Calculated properties

DFT-PBEsol gives the point defect As_Sb^× (site 2 of 5) in InGa6As2Sb5 (No. 160) (42-atom cell) an average DOS within approximately ±0.4 eV of the Fermi level of 0.051 states/eV per atom.

DFT-PBEsol predicts that S substituting for N in TaNbN (P4/nmm) (1 in 8) has an average DOS within approximately ±0.4 eV of the Fermi level of 0.549 states/eV per atom.

DFT (r2SCAN) gives PtPd3Ni2Si3 (No. 38) an average DOS within approximately ±0.4 eV of the Fermi level of 0.211 states/eV per atom.

LAK gives CoNi2Si6 (No. 69) an average DOS within approximately ±0.4 eV of the Fermi level of 0.125 states/eV per atom.

DFT (LDA) predicts that the point defect Si_Ge in MgY2Ge2 (No. 127) (25% Si) has an average DOS within approximately ±0.4 eV of the Fermi level of 0.326 states/eV per atom.

vdW-DF gives Zr substituting for Nb in BaNbS3 (P63/mmc) (1 in 6) (remark: doubtful) an average DOS within approximately ±0.4 eV of the Fermi level of 0.219 states/eV per atom.

DFT-PBEsol gives Ni4GeSi3 (R3) an average DOS within approximately ±0.4 eV of the Fermi level of 0.381 states/eV per atom.

DFT-PBE gives the point defect Pb_Li in Li2CuP (No. 194) (1 in 16) an average DOS within approximately ±0.4 eV of the Fermi level of 0.117 states/eV per atom.

r²SCAN+rVV10 gives a neutral S-on-W antisite in WTaS3Se (P3m1) (24-atom cell) an average DOS within approximately ±0.4 eV of the Fermi level of 0.477 states/eV per atom.

DFT (r2SCAN) predicts that the point defect Cd_Ga (site 3 of 3) in Y2CoGa8 (No. 65) (1 in 24) has an average DOS within approximately ±0.4 eV of the Fermi level of 0.284 states/eV per atom.

DFT (r2SCAN) gives the point defect Ta_Nb (site 2 of 2) in NbMoN2 (No. 156) (1 in 8) an average DOS within approximately ±0.4 eV of the Fermi level of 0.299 states/eV per atom.

DFT-PBEsol predicts that RuAl (No. 123) (under +3% of biaxial strain in the (001) plane) has an average DOS within approximately ±0.4 eV of the Fermi level of 0.757 states/eV per atom.

DFT (r2SCAN) gives the point defect B_i^× in ZrCuSi2 (No. 129) (under -1% of biaxial strain in the (001) plane (on the ordered crystal's own axes), 32-atom cell) an average DOS within approximately ±0.4 eV of the Fermi level of 0.225 states/eV per atom.

DFT (r2SCAN) predicts that BaPtSi3 (I4mm) has an average DOS within approximately ±0.4 eV of the Fermi level of 0.302 states/eV per atom.

DFT (r2SCAN) predicts that WMoN2 (P-3m1) has an average DOS within approximately ±0.4 eV of the Fermi level of 0.439 states/eV per atom.

r²SCAN+rVV10 gives the point defect Fe_Ni (site 1 of 3) in Pt2Ni5 (No. 166) (20% Fe) an average DOS within approximately ±0.4 eV of the Fermi level of 0.898 states/eV per atom, a spin polarization around the Fermi energy of -64.99 %, a total magnetization of the cell of 6.519 μ_B and a highest spin magnetic moment among all atomic sites of 3.018 μ_B.

DFT (LDA) predicts that NbZrO4 (No. 115) (under -2.4% of biaxial strain in the (001) plane) (remark: doubtful) has an average DOS within approximately ±0.4 eV of the Fermi level of 0.525 states/eV per atom.

DFT (LDA) gives a neutral Si vacancy (next to 3 C) in GeSi3C3Sn (P3m1) (32-atom cell) an average DOS within approximately ±0.4 eV of the Fermi level of 0.096 states/eV per atom.

DFT (r2SCAN) gives ordered Ta0.2Nb0.8N (No. 38) an average DOS within approximately ±0.4 eV of the Fermi level of 0.112 states/eV per atom.

DFT-PBEsol gives NiAl2O4 (No. 227) (remark: doubtful) an average DOS within approximately ±0.4 eV of the Fermi level of 0.415 states/eV per atom and a spin polarization around the Fermi energy of -99.87 %.

DFT-PBE predicts that a neutral H interstitial in Si2GeSn (P3m1) (32-atom cell) has an average DOS within approximately ±0.4 eV of the Fermi level of 0.135 states/eV per atom.

DFT-PBEsol gives TiMo2NiGe8 (No. 6) an average DOS within approximately ±0.4 eV of the Fermi level of 0.351 states/eV per atom.

DFT (r2SCAN) predicts that Zr3CN (No. 161) has an average DOS within approximately ±0.4 eV of the Fermi level of 0.586 states/eV per atom.

DFT-PBE predicts that the point defect H_i^× in tetragonal WSi2 (No. 139) (under -2.4% of biaxial strain in the (001) plane, 27-atom cell) has an average DOS within approximately ±0.4 eV of the Fermi level of 0.166 states/eV per atom.

DFT-PBE predicts that C substituting for N in WN (P3m1) (under +1.2% of biaxial strain in the (0001) plane, 1 in 18) has an average DOS within approximately ±0.4 eV of the Fermi level of 0.514 states/eV per atom.

rev-vdW-DF2 gives the point defect Al_Zr in ZrNbS3Te (No. 156) (1 in 4) an average DOS within approximately ±0.4 eV of the Fermi level of 0.475 states/eV per atom.

rSCAN gives theta-CuGa2 (under -0.75% of biaxial strain in the (001) plane) an average DOS within approximately ±0.4 eV of the Fermi level of 0.245 states/eV per atom.

DFT-PBE gives the point defect Cd_Ga in GaAlAsBi (No. 160) (1 in 7) an average DOS within approximately ±0.4 eV of the Fermi level of 0.120 states/eV per atom.

DFT-PBEsol predicts that CuZnAl4 (No. 97) has an average DOS within approximately ±0.4 eV of the Fermi level of 0.290 states/eV per atom.

DFT-PBEsol gives the point defect Si_Ge in VGe3 (No. 223) (8.33% Si) an average DOS within approximately ±0.4 eV of the Fermi level of 0.644 states/eV per atom, a spin polarization around the Fermi energy of -19.01 %, a total magnetization of the cell of 5.987 μ_B and a highest spin magnetic moment among all atomic sites of 1.277 μ_B.

DFT (r2SCAN) predicts that WSiC2 (No. 156) has an average DOS within approximately ±0.4 eV of the Fermi level of 0.278 states/eV per atom.

DFT-PBEsol gives the point defect Sr_K^× in KSrNbPO6 (No. 216) (40-atom cell) an average DOS within approximately ±0.4 eV of the Fermi level of 0.427 states/eV per atom.